K2Ca2AsSb (P4mm) | GW (G0W0@PBE) | theoretical minimum vertical band gap: 1.956 eV